Pb8S3Se5 in Pm, +0.8% biaxial strain in the (001) plane; HSE06; calculated band gap: 0.89 eV